Simulation summary

When the isolated neutral Sr–Cd diatomic system (lowest electronic state found, interaction energy divided by the bare nuclear Coulomb repulsion) is calculated with scalar-relativistic r²SCAN (remark: not checked against measurements), the ratio of the interatomic potential to the unscreened nuclear Coulomb repulsion at 3.5 Å is -1.25e-05.

We ran scalar-relativistic r²SCAN on an isolated pair of neutral Ga and Re atoms (lowest electronic state found, the interaction energy over the bare nuclei's repulsion) (remark: not checked against measurements) and found that its ratio of the interatomic potential to the unscreened nuclear Coulomb repulsion at 0.35 Å is 0.0844, its ratio of the interatomic potential to the unscreened nuclear Coulomb repulsion at 0.4 Å is 0.0653, its ratio of the interatomic potential to the unscreened nuclear Coulomb repulsion at 0.45 Å is 0.0516, its ratio of the interatomic potential to the unscreened nuclear Coulomb repulsion at 0.5 Å is 0.0412, its ratio of the interatomic potential to the unscreened nuclear Coulomb repulsion at 0.6 Å is 0.0261 and its ratio of the interatomic potential to the unscreened nuclear Coulomb repulsion at 0.7 Å is 0.0166.

When the isolated neutral Ga–Tl diatomic system (lowest electronic state found, interaction energy divided by the bare nuclear Coulomb repulsion) is calculated with scalar-relativistic r²SCAN (remark: not checked against measurements; lacks spin-orbit coupling, which matters here), the ratio of the interatomic potential to the unscreened nuclear Coulomb repulsion at 1.8 Å is 0.000241, the ratio of the interatomic potential to the unscreened nuclear Coulomb repulsion at 2 Å is 5.89e-05, the ratio of the interatomic potential to the unscreened nuclear Coulomb repulsion at 2.2 Å is -3.25e-05 and the ratio of the interatomic potential to the unscreened nuclear Coulomb repulsion at 2.4 Å is -7.53e-05.

When the isolated neutral Ca–Sc diatomic system (lowest electronic state found, interaction energy divided by the bare nuclear Coulomb repulsion) is calculated with scalar-relativistic r²SCAN (remark: not checked against measurements), the ratio of the interatomic potential to the unscreened nuclear Coulomb repulsion at 0.2 Å is 0.269, the ratio of the interatomic potential to the unscreened nuclear Coulomb repulsion at 0.25 Å is 0.214, the ratio of the interatomic potential to the unscreened nuclear Coulomb repulsion at 0.3 Å is 0.169, the ratio of the interatomic potential to the unscreened nuclear Coulomb repulsion at 0.35 Å is 0.135, the ratio of the interatomic potential to the unscreened nuclear Coulomb repulsion at 0.4 Å is 0.109 and the ratio of the interatomic potential to the unscreened nuclear Coulomb repulsion at 0.45 Å is 0.0892.

When the isolated neutral F–Al diatomic system (lowest electronic state found, interaction energy divided by the bare nuclear Coulomb repulsion) is calculated with scalar-relativistic r²SCAN (remark: not checked against measurements), the ratio of the interatomic potential to the unscreened nuclear Coulomb repulsion at 1.4 Å is -0.00450.

When the isolated neutral Si–Zn diatomic system (lowest electronic state found, interaction energy divided by the bare nuclear Coulomb repulsion) is calculated with scalar-relativistic r²SCAN (remark: not checked against measurements), the ratio of the interatomic potential to the unscreened nuclear Coulomb repulsion at 1.8 Å is 0.000255, the ratio of the interatomic potential to the unscreened nuclear Coulomb repulsion at 2 Å is -0.000184 and the ratio of the interatomic potential to the unscreened nuclear Coulomb repulsion at 2.2 Å is -0.000375.

When an isolated pair of neutral Ti and Ba atoms (lowest electronic state found, the interaction energy over the bare nuclei's repulsion) is calculated with scalar-relativistic r²SCAN (remark: not checked against measurements), the ratio of the interatomic potential to the unscreened nuclear Coulomb repulsion at 0.3 Å is 0.132, the ratio of the interatomic potential to the unscreened nuclear Coulomb repulsion at 0.35 Å is 0.104, the ratio of the interatomic potential to the unscreened nuclear Coulomb repulsion at 0.4 Å is 0.0837, the ratio of the interatomic potential to the unscreened nuclear Coulomb repulsion at 0.45 Å is 0.0685, the ratio of the interatomic potential to the unscreened nuclear Coulomb repulsion at 0.5 Å is 0.0556 and the ratio of the interatomic potential to the unscreened nuclear Coulomb repulsion at 0.6 Å is 0.0364.

We ran scalar-relativistic r²SCAN on the isolated neutral Na–Mn diatomic system (lowest electronic state found, interaction energy divided by the bare nuclear Coulomb repulsion) (remark: not checked against measurements) and found that its ratio of the interatomic potential to the unscreened nuclear Coulomb repulsion at 0.15 Å is 0.361, its ratio of the interatomic potential to the unscreened nuclear Coulomb repulsion at 0.2 Å is 0.274, its ratio of the interatomic potential to the unscreened nuclear Coulomb repulsion at 0.25 Å is 0.215, its ratio of the interatomic potential to the unscreened nuclear Coulomb repulsion at 0.3 Å is 0.175, its ratio of the interatomic potential to the unscreened nuclear Coulomb repulsion at 0.35 Å is 0.141 and its ratio of the interatomic potential to the unscreened nuclear Coulomb repulsion at 0.4 Å is 0.111.